Simulation summary

r²SCAN ΔSCF on r²SCAN+rVV10 geometries run on bare amorphous Al2O3, surface Al atom (bonded to 5 O, and to N of the adsorbate; 0.9 Å below the adsorbate-free surface's top heavy atom) beside reacted SiMe3(NMe2) (split into C4H12NSi (on Al and O) and CH3 (on Al)), coverage 0.90 per nm² (remark: its lab check passed, but had no case like this; one small patch, and a learned potential made the glass; its calibration, in a metal, may not carry over; other products may be lower) finished: Al 2p3/2 BE (vs. E_vac of the adsorbate-free surface, one-point calibration to experiment) = 80.23 eV